DFT results

one Ru adatom on free-standing monolayer 1T-PtSe2 with one Pt vacancy; HSE06+rVV10 on r2SCAN+rVV10 geometries (remark: not checked against measurements; a trap on the path costs more to leave; from below, a trap on the path costs more to leave; assumes that the spin changes freely); crossing barrier from the upper face to the lower face, with the landed adatom as initial state 0.70 eV; penetration barrier from below, relative to the landing site 4.01 eV